Computed values

formula; space group; case; theory; result
LaTiP2; R-3m; on the lattice of LaScP2; DFT-LDA; "density of states within about 0.2 eV of the Fermi level 0.706 states/eV per atom; mean Fermi velocity 3.210 10⁵ m/s"
monoclinic NaCrTiS₄; Cm; -; GGA-PBEsol; volume 19.6 Å³/atom